DFT results

## 3C-SiC, (110) face, slab thickness 13.9 Å, H-passivated
PBE+D3 results
computed lowest direct bandgap: 1.755 eV
experimental value: bulk SiC (3C, F-43m): smallest direct gap = 5.8 eV (X5v-X1c critical point transition, assigned with band calculation, reflectivity)

## Y4P2S3 (P-6m2, #187), Cl incorporated on the S sublattice, 1 out of 9
DFT (PBEsol) results
remark: doubtful: it includes the strain energy of another functional's geometry
substitutional energy: 0.04 eV